Relaxed structures from a DFT study of the reaction Si3H8* → SiH3SiH2SiH2* + H* on Si-terminated C54-TiSi2(111) precovered with 4.4 CH3CH(CH3)O per nm²

They can include metastable forms and reference structures, such as a clean host or a free molecule. Learned potentials proposed many of the starting structures, and made any amorphous part.

A slab (C18H42O6Si48Ti24), relaxed in rev-vdW-DF2 with the first 30 atoms held:
138
Lattice="11.8869 0 0 -3.2621 11.4608 0 0 0 25" pbc="T T F"
Si 0.07 2.651 6
Si 6.014 2.651 6
Si 2.945 6.471 6
Si 8.889 6.471 6
Si -0.123 10.292 6
Si 5.82 10.292 6
Si 3.042 1.896 6.934
Si 8.986 1.896 6.934
Si -0.026 5.716 6.934
Si 5.917 5.716 6.934
Si 2.849 9.536 6.934
Si 8.792 9.536 6.934
Ti 5.072 0.384 7.256
Ti 11.016 0.384 7.256
Ti 2.004 4.204 7.256
Ti 7.947 4.204 7.256
Ti -1.065 8.024 7.256
Ti 4.879 8.024 7.256
Ti -0.968 3.448 8.19
Ti 4.975 3.448 8.19
Ti 1.907 7.269 8.19
Ti 7.85 7.269 8.19
Ti -1.162 11.089 8.19
Ti 4.782 11.089 8.19
Si 1.062 1.936 8.512
Si 7.005 1.936 8.512
Si 3.937 5.757 8.512
Si 9.88 5.757 8.512
Si 0.868 9.577 8.512
Si 6.812 9.577 8.512
Si 9.921 1.206 9.446
Si 3.816 8.849 9.425
Si 3.992 1.183 9.455
Si 0.922 5.04 9.45
Si 6.894 5.025 9.454
Si -2.131 8.852 9.466
Si 2.918 3.443 9.689
Si 8.872 3.452 9.719
Si -0.165 7.29 9.738
Si 5.815 7.264 9.713
Si 8.664 11.096 9.701
Si 2.718 11.102 9.755
Si -0.089 2.714 10.526
Si 5.898 2.679 10.538
Si 2.869 6.501 10.553
Si 8.766 6.559 10.598
Si 5.675 10.339 10.555
Si -0.205 10.336 10.797
Ti 1.949 1.216 11.016
Ti 1.865 8.78 11.021
Ti 7.941 1.169 11.141
Ti 4.899 4.993 11.134
Ti -1.075 5.037 11.151
Ti 7.753 8.875 11.159
Ti 10.869 0.412 11.861
Ti 1.898 4.224 11.861
Ti 7.813 4.232 11.869
Ti 4.769 8.016 11.871
Ti 4.892 0.337 12.042
Si 3.854 2.698 12.141
Ti -1.137 8.014 12.074
Si 9.783 2.731 12.247
Si 0.962 6.544 12.164
Si 3.725 10.318 12.238
Si 6.868 6.575 12.268
Si -2.165 10.467 12.274
Si 0.249 2.554 12.869
Si 6.177 2.565 12.889
Si 3.275 6.221 13.061
Si 9.168 6.155 13.13
Si 6.029 10.136 13.056
O -0.621 8.618 14.156
Si -0.848 10.303 14.185
O 0.683 11.078 14.156
H 2.005 8.338 14.303
H 3.124 2.043 14.569
O 3.567 6.127 14.711
H 0.03 6.759 14.693
O 6.112 10.064 14.737
H 5.447 0.809 14.816
H 3.587 4.083 14.844
O 9.373 5.939 14.781
H 7.856 4.529 15.01
H 4.052 10.195 14.977
C 0.086 7.763 15.144
H 8.418 10.823 15.091
C 4.484 0.482 15.246
H 10.053 3.388 15.213
H 1.242 4.863 15.288
C 1.508 8.239 15.278
C 3.604 1.686 15.491
C 3.408 4.941 15.511
H 8.365 0.901 15.572
H 0.591 1.676 15.628
C 8.66 5.003 15.614
C 4.971 10.2 15.604
O -1.455 10.757 15.645
H 1.516 9.208 15.767
H 4.241 2.486 15.887
H 2.094 7.541 15.884
H 4.813 8.074 15.952
C -2.845 10.999 15.986
C 9.631 3.926 16.076
C 2 4.821 16.085
H 5.475 4.973 16.133
H 2.826 1.46 16.227
C 8.329 0.086 16.312
H -1.701 7.528 16.324
C 0.265 0.987 16.422
H 7.372 6.561 16.404
C -0.642 7.75 16.474
C 4.923 8.999 16.536
H 11.098 1.207 16.64
H 1.89 3.854 16.602
H 10.461 4.379 16.643
C 4.477 4.986 16.591
H 2.336 10.572 16.57
C 1.501 11.277 16.589
H 9.119 3.197 16.724
H 8.604 8.995 16.701
H 1.799 5.619 16.816
C 8.033 5.763 16.775
H 9.241 0.133 16.924
H 7.469 0.25 16.976
H -0.533 8.707 17.002
H 0.602 10.792 16.991
H -0.208 6.954 17.101
H 5.844 8.935 17.134
C 8.637 10.025 17.079
H 4.378 5.911 17.18
H 4.067 9.075 17.226
H 5.039 0.626 17.283
H 0.855 1.186 17.331
H 4.388 4.133 17.281
H 7.439 5.083 17.404
H 8.812 6.215 17.406
H 7.639 10.279 17.461
H -2.536 10.077 17.916
